Simulation summary

With DFT-r2SCAN, we obtain for Cd2Pb2SnS5 in R3m a c33 of 97.46 GPa, a c44 of 29.71 GPa, a Poisson's ratio (Voigt–Reuss–Hill average) of 0.328, a polycrystalline longitudinal elastic wave velocity vl of 3.959 km s⁻¹, a polycrystalline transverse sound velocity of 2.005 km s⁻¹ and a Debye temperature derived from elastic moduli of 233.3 K.